With DFT (PBEsol), we obtain for ScAgGa2 (P4/mmm) a formation energy of -0.44 eV per atom.